Calculated properties

beta-Si3N4 (P63/m), interstitial Pt, neutral, 1e20 defects/cm³, 300 K, relaxation-time approximation by r²SCAN + T-matrix and Boltzmann transport (remark: this method missed its lab check; may not be converged in the phonon mesh; the change in the bonds probably reaches beyond the atoms calculated; this method makes the pure crystal's conductivity far too high) => phonon frequency f_50 at 50% of the accumulated κph 5.2 THz, phonon MFP at 50% thermal conductivity accumulation 150 nm
the reaction RhO(CH2CHCH2)* → RhO* + CH2CHCH2* on Rh(100) by RPBE//rev-vdW-DF2 => reaction barrier measured from the adsorbed reactant 0.29 eV
MoCl5 adsorbed on hydroxylated monoclinic HfO2(001) with 7.6 × 10¹⁴ bridging OH per cm², coverage 0.95 per nm², reacted: split into MoCl4 (on Hf and O) and Cl (on Hf), 1 Mo-Cl bond opened by ωB97M-V//r²SCAN+rVV10 (remark: not checked against measurements; other products may be lower) => reactive chemisorption energy, gas-phase reference (negative = exothermic) -2.74 eV
H transfer from adsorbed CH3CCH to the Si/Ti-terminated C54-TiSi2(131) surface (unit cell with a < b < c) to give CH2CCH* and H* by r²SCAN+rVV10//rev-vdW-DF2 (remark: the same calculation in rev-vdW-DF2 missed its lab check) => reaction barrier measured from the adsorbed reactant 0.79 eV, Ea,app (from the gas-phase reactant) -2.19 eV
bilayer of H-MoSTe (S-Mo-Te from the bottom) on H-MoSTe (Te-Mo-S from the bottom) in AbA BcB stacking, site order: bottom to top, uppercase = anion by rev-vdW-DF2 with spin-orbit coupling (remark: not checked against measurements) => energy difference between the two topmost valence bands at K 90 meV, change in average atomic-site electrostatic potential from the bottom layer to the top layer -89.2 mV
alpha-quartz silica, complex formed by a Ga dopant on a Si site and interstitial Li (Ga_Si–Li_i), charge 0, atom: O with 1 Si at 1.60 Å, 1 Ga at 1.86 Å and 1 Li at 1.91 Å, 1.9 Å from the defect by r2SCAN meta-GGA => ground-state Bader charge of O -1.52 e, defect-induced change in the Bader charge on oxygen 0.11 e
reaction Mo(PF3)6(g) + 2/3 O3(g) → Mo(s) + 2 POF3(g) + 4 PF3(g) by ωB97M(2) with measured sublimation enthalpies (remark: the same calculation in ωB97M-V missed its lab check) => change in enthalpy on reaction, ΔH, at 298 K -4.14 eV
polar orthorhombic (Pca21) HfO2 with Gd on 12.5% of the cation sites and compensating vacancies on 3.12% of the O sites, (111) film, 0% biaxial strain, one Hf28Gd4O62 SQS by r²SCAN+rVV10 => mean qB(Gd) 2.21 e, mean qB(Hf) 2.72 e, mean qB(O) -1.37 e
a-InGaO (In:Ga = 2:1), In atom (bonded to 6 O at 2.11 to 2.29 Å), quenched structure 3, no defects by HSE06 on r²SCAN geometries (remark: such values missed their lab check, which had only other elements; a learned potential made the glass) => ¹¹⁵In quadrupolar coupling constant C_Q 140 MHz
gaseous SbMe2(NEt2), name: (diethylamido)dimethylantimony by G0W0@ωB97X-D3(BJ)//ωB97X-D3(BJ) (remark: not checked against measurements) => ionization energy of occupied level 20, counted from the highest, degenerate levels grouped 24.1 eV, ionization energy of occupied level 21, counted from the highest, degenerate levels grouped 27.2 eV
Si3Ge in the P-4m2 structure with 6.25% substitution of Ge by Be (7.5×10²⁰ cm⁻³), ordered alloy, periodic dopants in charge state q = 0, undoped lattice parameters from r2SCAN, w/o SOC by TASK on r²SCAN geometries (remark: not checked against measurements) => doping-induced valence band edge shift (aligned at the host cores) 0.207 eV, VBM spectral weight 95 %, fraction of the valence band edge state on beryllium 3.5 %, CBM shift upon doping, with host-core alignment 0.127 eV, band-unfolding weight of the CBM state 94 %, Be share of the CB edge 0.7 %
hydrogen interstitial defect in a-In-Hf-O, In/Hf = 5/1, number of atoms: 155, sample index: 5 by HSE06 + transition-state theory with r²SCAN prefactors (remark: a learned potential made the glass; the activation energy is too high, to judge by measurements on In-Ga-Zn oxides) => activation energy of the defect's diffusivity at charge +1, 100 to 400 °C 1.02 eV, Arrhenius pre-exponential of the diffusivity as log10(D0 in cm²/s), q = +1, T = 100–400 °C -1.4
Sb atom dissolved interstitially in amorphous TiSi, relaxed from the largest voids, site-averaged by r2SCAN meta-GGA (remark: a learned potential made the glass) => Bader charge of Sb at the transition state of the easiest hop -0.77 e, VB(Sb) at the TS of the lowest-Ea hop 24.0 Å3, Sb magmom at the transition state of the easiest hop 0 Bohr magnetons, minimum Sb–neighbour separation at the saddle point of the most facile hop 2.60 Å
gaseous TaCl4Br, name: bromotetrachlorotantalum by G0W0@ωB97X-D3(BJ)//ωB97X-D3(BJ) (remark: not checked against measurements) => ionization energy of occupied level 13, counted from the highest, degenerate levels grouped 25.3 eV, ionization energy of occupied level 14, counted from the highest, degenerate levels grouped 25.8 eV
monoclinic (P21/c) HfO2 with La on 12.5% of the cation sites and compensating vacancies on 3.12% of the O sites, with the dopants filling adjacent cation planes in turn, normal to the polar phase's c axis, stress-free, Hf28La4O62 cell by r²SCAN+rVV10 => average Born effective charge of La 4.28 e, average Born effective charge of Hf 5.10 e, average Born effective charge of O -2.58 e
Zr atom dissolved interstitially in amorphous Ni50Zr50, relaxed from the largest voids, site-averaged by RPBE on r²SCAN geometries (remark: not checked against measurements; a learned potential made the glass) => E_sol vs. bulk Zr 0.33 eV, solution energy at the saddle point of the lowest-barrier hop, relative to bulk Zr 1.42 eV
one Br atom on free-standing graphene with a divacancy rebuilt as three pentagons and three heptagons by transition-state theory on r²SCAN+rVV10 (remark: not checked against measurements; bonds of the sheet break open; the atom probably desorbs more easily than it passes; rough, by a factor of ten or more; no tunnelling) => log_10[k(25 °C)/s⁻¹] for crossing the sheet-penetration barrier from the site where it lands -135.3, log10 of the prefactor for crossing the barrier through the sheet in s⁻¹, from where it lands, 25 °C 11.2, log_10[k(400 °C)/s⁻¹] for crossing the sheet-penetration barrier from the site where it lands -53.6, log10 of the prefactor for crossing the barrier through the sheet in s⁻¹, from where it lands, 400 °C 11.3
dissociation of adsorbed AlH2F into adsorbed AlHF and H on the Al/Ru-terminated RuAl(110) surface by rev-vdW-DF2 => Al-H bond length in the transition state (breaking bond) 2.44 Å, modulus of the imaginary harmonic frequency of the transition structure on a rigid slab 375 cm⁻¹, net atomic Bader charges summed over the adsorbate in the transition state 0.58 e, ZPE difference between transition state and initial state -0.04 eV
Ti_Si–H complex near the Si(001)/Si4O5N2 interface, Si side of interface 1, d = 3.1 Å by HISS (remark: one site in one model; not checked against measurements) => energy of passivation with H2 molecules as the source or sink of atoms (EF midway between the Si VBM and CBM, negative if exothermic) -0.12 eV
interstitial H near the Al2SiO5/GaN(0001) interface, 2.4 Å into the GaN from interface 2, the N face, (000-1), of GaN against Al2SiO5, bonded to 1 Ga + 1 N at charge +1, bonded to 2 Ga at charge -1 by HISS (remark: one site in one model; shallow levels aren't counted) => stable charge state at the VBM of GaN 1 e, charge state with the lowest formation energy for EF at the CBM of GaN -1 e
an O vacancy near the interface of HfO2/SiO2 on Si(001) (model 2), 0.1 Å into the amorphous SiO2 from interface 3, the second interface of SiO2 with HfO2, at a site bonded to 1 Hf + 1 Si by HSE06 hybrid DFT (remark: one site in one model; a nearby site is lower; a lower state of another sort isn't counted; includes a wider rearrangement of the stack; not converged with the cell's size; this method missed its lab check; includes rebonding) => configuration coordinate displacement ΔQ for the +2/0 transition 27.1 amu^½ Å
a-GaZnO (Ga:Zn = 1:2), Ga atom (neighbours O at 1.85, 1.87 and 1.88 Å; H at 1.64 Å; nearest metal Zn at 2.96 Å; 1.64 Å from the defect) at an O vacancy holding one H (charge +1; as H on metal; the missing O was bonded to 1 Ga and 3 Zn; nearest metals Ga at 1.8 Å, Zn at 2.0 Å, Zn at 2.3 Å, Zn at 3.1 Å and Ga at 3.4 Å) by LAK on r²SCAN geometries (remark: such values missed their lab check; a learned potential made the glass; includes a lasting rearrangement of the glass; the sign means little, as η is near 1) => ⁷¹Ga C_Q -9.6 MHz, EFG asymmetry parameter η 0.97
Ge(100)-p(2×2) (clean, buckled dimers), N atom (in C2H6N; bonded to 2 C, and to Ge of the surface) of reacted Ta(NMe2)5 (split into C8H24N4Ta (on Ge) and C2H6N (on Ge)), adsorption density 0.78 nm⁻² by r²SCAN on r²SCAN+rVV10 geometries (remark: other products may be lower) => Bader charge on N in the ground state -1.24 e, Bader charge on core-ionised N, counting the hole's positive charge -1.19 e, increase in the adsorbate's Bader electron population with the core hole (an overestimate of the charge transfer) 0.31
Ni impurity at the coincidence-matched Rh(111)/bilayer-graphene heterointerface, one solute atom per 0.81 nm², matched at 13:16 surface cells, rotated by 13.9°, graphene strained by -1.6% and -1.6% by rev-vdW-DF2 (remark: the same calculation in r2SCAN missed its lab check; an idealized interface, with no sites tried inside the graphene) => ΔW_sep per solute atom (Rice-Wang), solute on the Rh fracture surface, negative for embrittlement 0.00 eV